| Compound | Symmetry | Theory | Volume [Å3/atom] |
|---|---|---|---|
| CaMgH4 | I41md | PET-OMat-S (machine-learned potential) | 12.9 |